First-principles data

When Au2Cs2KP2Rb (Pm) is calculated with LDA, the ΔE_mix vs. Pm Cs3RbAu2P2 and Pm K3RbAu2P2 is 10.77 meV atom⁻¹.